Simulation summary

PET-OMat-S (machine-learned potential) run on orthorhombic InGaPAs [Pmn21, orthorhombic] finished: maximum zone-centre phonon frequency ω_max of the modelled cell = 335.4 1/cm
PET-OMat-S (machine-learned potential) run on rhombohedral Ti2FeAl3 [R-3m, rhombohedral] finished: maximum zone-centre phonon frequency ω_max of the modelled cell = 528.1 1/cm
r2SCAN+D4 run on monoclinic Ag3InGa2O6 [C2/m, monoclinic] finished: maximum zone-centre phonon frequency ω_max of the modelled cell = 660.7 1/cm, excess enthalpy over a mechanical mixture of R-3m AgInO2 and R-3m AgGaO2 = 15.14 meV atom⁻¹
MACE-MPA-0 (machine-learned potential) run on trigonal Ca3SrTaNbO9 [P3m1, trigonal] finished: maximum zone-centre phonon frequency ω_max of the modelled cell = 859.5 1/cm
DFT-r2SCAN run on tetragonal KRbMg2Bi2 [P4mm, tetragonal] finished: maximum zone-centre phonon frequency ω_max of the modelled cell = 251.4 1/cm, excess enthalpy over a mechanical mixture of P4/nmm RbMgBi and P4/nmm KMgBi = 2.415 meV atom⁻¹
DFT-HSE06 run on monoclinic La4Ti4SiGeO18 [Cm, monoclinic] finished: maximum zone-centre phonon frequency ω_max of the modelled cell = 1040 1/cm
DFT-r2SCAN run on NH4Cl [P-43m] finished: maximum zone-centre phonon frequency ω_max of the modelled cell = 3232 1/cm
DFT-r2SCAN run on Rb2SrSnPbSe4 [Cm] finished: maximum zone-centre phonon frequency ω_max of the modelled cell = 204.9 1/cm, excess enthalpy over a mechanical mixture of C2/m Rb2SrSn2Se4 and C2/m Rb2SrPb2Se4 = -1.019 meV atom⁻¹
DFT-r2SCAN run on Sc2Rh2TeS [P-4m2] finished: maximum zone-centre phonon frequency ω_max of the modelled cell = 284.0 1/cm, excess enthalpy over a mechanical mixture of F-43m ScRhTe and F-43m ScRhS = 49.15 meV atom⁻¹
DFT-r2SCAN run on titanite-type CaSi2O5 finished: maximum zone-centre phonon frequency ω_max of the modelled cell = 1025 1/cm
MACE-MPA-0 (machine-learned potential) run on monoclinic Tl2HSeBr [P21/m, monoclinic] (remark: doubtful: it relaxed to a cell whose proportions differ from the given one's by over 8%) finished: maximum zone-centre phonon frequency ω_max of the modelled cell = 2095 1/cm
GAM run on rock-salt BaSe [Fm-3m] finished: maximum zone-centre phonon frequency ω_max of the modelled cell = 92.49 1/cm